Calculations on a Ga atom (bonded to 4 O at 1.83 to 1.97 Å) in amorphous InGaZnO4 of low density (4.75 g/cm³) (defect-free, quenched sample 8) with HSE06 on r²SCAN geometries (remark: such values missed their lab check; a learned potential made the glass) yield a NQCC C_Q for Ga-71 of 22.3 MHz.